Simulation summary

Task: estimate the PBEsol ΔSCF on r2SCAN+rVV10 geometries result for a surface O atom (bonded to Si, and to Si of the adsorbate; 0.9 Å below the adsorbate-free surface's top heavy atom) beside reacted SiF4 (split into F3Si (on O) and F (on Si)) on dried a-SiO₂ slab with a free OH coverage of 1.4 nm⁻² and strained Si exposed at the surface (coverage 0.69 × 10¹⁴ cm⁻²) (remark: its lab check passed, but had no case like this; one small patch, and a learned potential made the glass; the surface is metastable, as it has a lower form; other products may be lower).
Answer: O 1s core ionization energy (relative to the vacuum level of the surface with no adsorbate, calibrated using one experimental peak) 538.90 eV and ΔBE(O 1s) vs. the substrate peak 0.72 eV